Computed values

CuAgZn (Imm2) by r2SCAN → mean Bader charge (Cu) -0.05 e, mean Bader charge (Ag) -0.20 e, mean Bader charge (Zn) 0.25 e
AgPdRhF₆ (P4₂nm) by r2SCAN → mean Bader charge (Ag) 0.89 e, mean Bader charge (Pd) 1.31 e, mean Bader charge (Rh) 1.67 e, mean Bader charge (F) -0.65 e
MgRu2Sn2 (P4/mbm) by r2SCAN → mean Bader charge (Mg) 1.55 e, mean Bader charge (Ru) -1.03 e, mean Bader charge (Sn) 0.26 e
Ag5Zn2Sn (I4/mmm) by r2SCAN → mean Bader charge (Ag) -0.17 e, mean Bader charge (Zn) 0.26 e, mean Bader charge (Sn) 0.31 e
Tl3(CO3)F (P63/m) by r2SCAN → mean Bader charge (Tl) 0.79 e, mean Bader charge (C) 2.31 e, mean Bader charge (O) -1.29 e, mean Bader charge (F) -0.81 e
Sr₂AgZn₆Al (C2/m) by r2SCAN → mean Bader charge (Sr) 1.38 e, mean Bader charge (Ag) -0.61 e, mean Bader charge (Zn) -0.44 e, mean Bader charge (Al) 0.47 e
Mg2Ru5P3 (Cmc21) by r2SCAN → mean Bader charge (Mg) 1.64 e, mean Bader charge (Ru) -0.34 e, mean Bader charge (P) -0.53 e
ZrPd12Al3 (P4/mmm) by r2SCAN → mean Bader charge (Zr) 1.82 e, mean Bader charge (Pd) -0.57 e, mean Bader charge (Al) 1.69 e